{"compound": "a-SiO2 with a surface OH coverage of 4.1 per nm²", "system": "reaction [C4H9O3P]H* + Hf(MeCp)2Me(OMe) → [C4H9O3P]Hf(MeCp)2(OMe)* + CH4 (Hf(MeCp)2Me(OMe) = methoxo(methyl)bis(methylcyclopentadienyl)hafnium) at a full inhibitor layer of butylphosphonic acid (bound by BuPO3H2 + OH* → PC4H10O3* + H2O; 3.4 per nm²), 1.45 nm² cell", "method": "r2SCAN+rVV10", "remark": "not checked against measurements; one patch of a glass that a learned potential made; the slab has a lower form; the top may be a constrained point on the way into the layer", "apparent barrier (transition state vs. separated reactants) [eV]": 0.50}